DFT results

bare W(110) versus amorphous SiO2 with 4.1 OH per nm², initial uptake of trichloro(cyclopentadienyl)hafnium after the inhibitor acetylacetone (enol) (100 Pa; a layer with a one-molecule gap in each cell wherever it stays), precursor at 10 Pa; transition-state theory on r²SCAN+rVV10 (no better than guessing on published processes) (remark: this method missed its lab check on sticking probabilities; first steps on ideal surfaces, not a film's selectivity; one patch of a glass that a learned potential made; the slab has a lower form; this approach missed its lab check on selectivity; uptake on SiO2 may be too low; uptake on W(110) may be too high); log10 of the uptake rate on W(110) over that on SiO2 (150 °C): 1.2; log10 of the uptake rate on W(110) over that on SiO2 (250 °C): 2.2; log10 of the uptake rate on W(110) over that on SiO2 (350 °C): 2.8